First-principles data

With r2SCAN-D4//ωB97X-D3(BJ), we obtain for the gas-phase dissociative electron attachment e⁻ + AsOCl → AsO⁻ + Cl (remark: not checked against measurements) a thermochemical threshold Eth(0 K) of 2.07 eV.